* Ta3NbO10 (P1): MACE-MPA-0 (machine-learned potential) energy of mixing from Nb2O5 and Ta2O5 in the C2/c structure 0.314 meV/atom
* TaNb3O10 (No. 1): DFT-r2SCAN (remark: doubtful: it includes the strain energy of another functional's geometry) energy of mixing from Nb2O5 and Ta2O5 in the C2/c structure 0.894 meV/atom